{"formula": "tetragonal titanium(II) telluride (TiTe)", "sg": "P4/nmm", "xc": "r2SCAN", "bulk modulus [GPa]": 39}
{"formula": "hexagonal YGa3O6", "sg": "P6_3/mmc", "xc": "r2SCAN", "density [g/cm³]": 6.51, "energy above competing phases [meV/atom]": 335, "cohesive energy [eV/atom]": 5.21}
{"formula": "NaSbO3", "sg": "Ima2", "case": "no spin", "xc": "r2SCAN", "density [g/cm³]": 3.69, "cohesive energy [eV/atom]": 3.86, "measured": "NaSbO3 (brizziite, R-3): density = 4.95 g/cm³ (calculated from X-ray cell)"}
{"formula": "alpha-tungstic oxide", "sg": "P4/nmm", "xc": "HSE06", "net magnetic moment [μB/atom]": 0.0}
{"formula": "tetragonal Co4(CN2)N3", "sg": "P-4m2", "case": "double counting: fixed, bands: r2scan, kelvin: 600", "xc": "r2SCAN+DMFT at 600 K with a fixed double counting, paramagnetic", "paramagnet's gap by DMFT [eV]": 0.0, "paramagnet's largest lasting local moment along one axis by DMFT [μB]": 1.05, "largest instantaneous local moment along one axis by DMFT [μB]": 1.81}
{"formula": "rhombohedral Cu2WTcO6", "sg": "R-3", "xc": "r2SCAN+U", "calculated band gap [eV]": 0.3}
{"formula": "orthorhombic SrYPd2Bi3", "sg": "Pmm2", "xc": "r2SCAN", "formation energy [eV/atom]": -0.8}
{"formula": "hexagonal LiCdBi", "sg": "P6_3mc", "xc": "r2SCAN+D4", "bulk modulus [GPa]": 34}
{"formula": "orthorhombic Co3Pt", "sg": "Pmm2", "xc": "r2SCAN", "volume [Å³/atom]": 12}
{"formula": "tetragonal K2Na2Ba3SrIr12Ge12", "sg": "P4mm", "xc": "r2SCAN", "bulk modulus [GPa]": 52}
{"formula": "YAl3O6", "sg": "Pmc21", "xc": "r2SCAN", "net magnetic moment [μB/atom]": 0.0}
{"formula": "monoclinic MnSn(PO4)2", "sg": "P2_1/m", "case": "(010)-oriented surface", "xc": "r2SCAN+U", "ionization energy [eV]": 6.9}
{"formula": "RhTaMoO7", "sg": "P-1", "xc": "r2SCAN+rVV10", "net magnetic moment [μB/atom]": 0.0}
{"formula": "monoclinic Y3O4", "sg": "C2/c", "xc": "r2SCAN", "density [g/cm³]": 4.88, "energy above competing phases [meV/atom]": 59, "cohesive energy [eV/atom]": 7.02}
{"formula": "trigonal K13Cu15Te14", "sg": "P3", "xc": "HSE06+D3", "net magnetic moment [μB/atom]": 0.0}
{"formula": "monoclinic BaMnTaO5", "sg": "C2/m", "xc": "r2SCAN+U", "density [g/cm³]": 7.34, "energy above competing phases [meV/atom]": 101}